According to r2SCAN, LaScNb2O8 (Cm) (remark: doubtful: it includes the strain energy of another functional's geometry) has a formation energy from the elements of -3.23 eV per atom.
At the PBEsol level, PtNiSi2 (Pmn21) (remark: doubtful: it includes the strain energy of another functional's geometry) shows a formation energy from the elements of -0.62 eV per atom.
At the SCAN level, BaAgAs (P6₃/mmc) (remark: doubtful: it includes the strain energy of another functional's geometry) shows a formation energy from the elements of -0.92 eV per atom.
At the RPBE level, delta-hafnium nitride (remark: doubtful: it includes the strain energy of another functional's geometry) shows a formation energy from the elements of -1.53 eV per atom. Experiment gives it a formation enthalpy of -88.2 kcal/mol (B1, 298 K).